La0.42Sc0.29Al0.16Hf0.13O1.3N0.18 glass was studied in r2SCAN with HSE06's shift (remark: a learned potential made the glass), where its theoretical Tauc-plot optical bandgap equals 3.959 eV and its refractive index (633 nm) equals 2.092.